First-principles data

Calculations on TiHfCO [R3m] with r2SCAN yield a mean atomic volume of 11.2 Å³/atom. Calculations on Sn$_2$PbCaF$_4$I$_4$ [P4mm] (superlattice with a 2 + 2 repeat) with LDA yield a mean atomic volume of 23.8 Å³/atom. With PW91, we obtain for WTaSiGe [Pmm2] (superlattice with a 1 + 1 repeat) a mean atomic volume of 16.3 Å³/atom. Calculations on BaSrPt2As2 [P-3m1] (1 + 1 superlattice) with PET-OMAD-S (machine-learned potential) yield a mean atomic volume of 24.3 Å³/atom. With PET-OMat-S (machine-learned potential), we obtain for Ti$_4$P$_2$IBr [P-6m2] (superlattice with a 1 + 1 repeat) a mean atomic volume of 18.1 Å³/atom. Calculations on WMoS$_2$Te$_2$ [P3m1] (superlattice with a 2 + 2 repeat) with PBE+D3(BJ) yield a mean atomic volume of 20.3 Å³/atom. With PBE, we obtain for Cd2BiCl [P-6m2] a mean atomic volume of 33.3 Å³/atom. With PBE, we obtain for MgLi [P-6m2] (superlattice with a 1 + 1 repeat) a mean atomic volume of 21.2 Å³/atom.